First-principles data

oxygen-vacancy–hydrogen complex near the amorphous SiO2/amorphous InGaZnO4 interface (model no. 2), 6.6 Å into the amorphous InGaZnO4 from interface 1 | HSE06 (remark: one site in one model; one charge is only metastable; the glass itself may hold the carrier; the passivant doesn't stay bonded at the defect; the defect moves or rebonds away from this site; an unsure charge correction; its depth differs with its charge; this method missed its lab check) | thermodynamic charge-state transition energy (+3/+1) measured from the valence band top of amorphous InGaZnO4 3.50 eV